According to HSE, a Si vacancy with added H near the interface of SiO2 on Si(001) (model 2) (2.7 Å into the Si from interface 1) (remark: one site in one model; includes a wider rearrangement of the stack; not checked against measurements) has a reaction energy ΔE for passivation with a reservoir of H$_{2}$ molecules (Fermi level in the middle of the silicon band gap, negative when exothermic) of -0.62 eV. According to HISS, an interfacial N dangling bond backed by three Ga, with H added, in Si$_{3}$N$_{4}$ on the polar faces of GaN (in the GaN, 1.0 Å away from interface 2 with Si$_{3}$N$_{4}$, nitrogen face (000$\bar{1}$)) (remark: one site in one model; a lower structure may be missing; not checked against measurements) has a ΔE(passivation) with H$_{2}$ molecules as the source or sink of atoms, for ε$_{F}$ at midgap in GaN (negative values exothermic) of -2.32 eV. At the r²SCAN level, an O dangling bond (backed by one Ge) with added H near the interface of GeO2 on Ge(001) (5.0 Å into the amorphous GeO2 from interface 2) (remark: one site in one model; a lower structure may be missing; not checked against measurements) shows a reaction energy ΔE for passivation with a reservoir of H$_{2}$ molecules (Fermi level in the middle of the germanium band gap, negative when exothermic) of -2.51 eV. At the HSE level, C_Si–H complex near the SiO$_{2}$/4H-SiC(11$\bar{2}$0) interface (0.9 Å into the 4H-SiC from interface 1) (remark: one site in one model; not checked against measurements) shows a ΔE$_{rxn}$ of passivation by atom exchange with molecular H$_{2}$ (< 0 if exothermic, mid-gap Fermi level in 4H-SiC) of -0.31 eV. According to HSE, S on Si's site with added H near the interface of SiO2 on Si0.75Ge0.25(001) strained to Si (Si$_{0.75}$Ge$_{0.25}$ side of interface 1, d = 3.9 Å) (remark: one site in one model; not checked against measurements) has a ΔE(passivation) with H$_{2}$ molecules as the source or sink of atoms, for ε$_{F}$ at midgap in Si$_{0.75}$Ge$_{0.25}$ (negative values exothermic) of -0.51 eV. According to HSE, P_Si + H near the Si$_{3}$N$_{4}$/Si(001) interface (at a depth of 9.3 Å in the Si from interface 1) (remark: one site in one model; the passivant doesn't stay bonded at the defect; its depth differs with its charge; not checked against measurements) has a reaction energy ΔE for passivation with a reservoir of H$_{2}$ molecules (Fermi level in the middle of the silicon band gap, negative when exothermic) of 1.21 eV. At the r²SCAN level, B on Si's site with added H near the interface of pseudomorphic Si0.75Ge0.25 on Si(001) (0.7 Å into the Si0.75Ge0.25 from interface 1) (remark: one site in one model; not checked against measurements) shows a ΔE(passivation) with H$_{2}$ molecules as the source or sink of atoms, for ε$_{F}$ at midgap in Si$_{0.75}$Ge$_{0.25}$ (negative values exothermic) of 0.70 eV.